crystal & system & functional & remark & result \\
\hline
amorphous indium gallium zinc oxide with an atomic ratio of In:Ga:Zn = 2:3:1 & O atom (bonded to 2 In and 1 Ga; to 2 In, 1 Ga and 1 Zn without the defect; 3.72 Å from the defect) at interstitial H (charge -1; as a hydroxyl; nearest metals In at 2.6 Å, Ga at 2.8 Å, In at 2.9 Å, Ga at 3.0 Å and In at 3.1 Å) & LAK on r2SCAN geometries & such values missed their lab check; a learned potential made the glass; metals trap two of the electrons, and in HSE06 such forms are almost never as stable as charge +1; includes a lasting rearrangement of the glass & quadrupole coupling C_Q of ¹⁷O 5.19 MHz \\
amorphous In-Ga-O with In:Ga = 1:5 & O atom (bonded to 3 Ga at 1.88 to 1.92 Å), quenched sample no. 7, free of defects & LAK on r2SCAN geometries & such values missed their lab check; a learned potential made the glass & quadrupole coupling C_Q of ¹⁷O 3.19 MHz \\
amorphous In-Ga-O with In:Ga = 2:1 & O atom (bonded to 3 In and 1 Ga; 3.09 Å from the defect) at an O vacancy (charge 0; the missing O was bonded to 2 In and 1 Ga; nearest metals In at 1.6 Å, Ga at 1.7 Å, In at 2.6 Å, In at 3.3 Å and In at 3.6 Å) & r2SCAN meta-GGA & such values missed their lab check; a learned potential made the glass; the sign means little, as η is near 1 & quadrupole coupling C_Q of ¹⁷O 2.21 MHz; field-gradient asymmetry η 0.98 \\